Calculated properties

With r2SCAN meta-GGA, we obtain for arsenic substituted for silicon at the (112)[1-10] symmetrical tilt grain boundary in C11b-structured WSi2 (most stable site, one solute atom per 0.82 nm²) a distance from the As solute to the nearest Si atom of 2.39 Å, a distance from the As solute to the nearest W atom of 2.48 Å, a net atomic charge of the As solute (Bader) of -0.74 e and a V_Vor(As solute) of 17.1 Å³. With r2SCAN meta-GGA, we obtain for interstitial As at the Σ13 (510)[001] symmetric tilt grain boundary in diamond-cubic Si (most stable site, charge 0, one solute atom per 1.51 nm²) a distance from the As solute to the nearest Si atom of 2.29 Å, a net atomic charge of the As solute (Bader) of -0.87 e, an atomic magnetic moment of the As solute, Hirshfeld partitioning of 0.42 Bohr magnetons and a V_Vor(As solute) of 21.9 Å³. Calculations on As-for-Si substitution at the (211) twin boundary in C11b MoSi2 (most stable site, one solute atom per 0.85 nm²) with r2SCAN meta-GGA yield a distance from the As solute to the nearest Si atom of 2.63 Å, a distance from the As solute to the nearest Mo atom of 2.67 Å, a net atomic charge of the As solute (Bader) of -0.40 e and a V_Vor(As solute) of 15.8 Å³.